Calculated properties

rev-vdW-DF2 predicts that Al(N(CH3)2)Cl2 adsorbed on Al/Cu-terminated η2-CuAl(001) (axes b < c < a) (remark: this method missed its lab check on binding energies) has a free energy of adsorption with harmonic vibrational contributions at 200 °C and 10 Pa of -1.21 eV, a free energy of adsorption with harmonic vibrational contributions at 300 °C and 10 Pa of -0.93 eV and a free energy of adsorption with harmonic vibrational contributions at 400 °C and 10 Pa of -0.64 eV. RPBE//rev-vdW-DF2 gives SiF2 adsorbed on Si-terminated ZrSi2(021) (axes c < a < b) (remark: the same calculation in rev-vdW-DF2 missed its lab check on binding energies) a free energy of adsorption with harmonic vibrational contributions at 200 °C and 10 Pa of -0.42 eV, a free energy of adsorption with harmonic vibrational contributions at 300 °C and 10 Pa of -0.17 eV and a free energy of adsorption with harmonic vibrational contributions at 400 °C and 10 Pa of 0.08 eV. r2SCAN+rVV10//rev-vdW-DF2 predicts that AlH(N(CH3)2)2 adsorbed on Al-terminated D023-ZrAl3(110) (remark: the same calculation in rev-vdW-DF2 missed its lab check on binding energies) has a free energy of adsorption with harmonic vibrational contributions at 200 °C and 10 Pa of -1.73 eV, a free energy of adsorption with harmonic vibrational contributions at 300 °C and 10 Pa of -1.42 eV and a free energy of adsorption with harmonic vibrational contributions at 400 °C and 10 Pa of -1.10 eV. optB88-vdW//rev-vdW-DF2 predicts that cyclo[C(CH2CH3)CH2CH2CH2CH] adsorbed on Co/Si-terminated CoSi2(110) (remark: the same calculation in rev-vdW-DF2 missed its lab check on binding energies) has a free energy of adsorption with harmonic vibrational contributions at 200 °C and 10 Pa of 0.12 eV, a free energy of adsorption with harmonic vibrational contributions at 300 °C and 10 Pa of 0.41 eV and a free energy of adsorption with harmonic vibrational contributions at 400 °C and 10 Pa of 0.70 eV.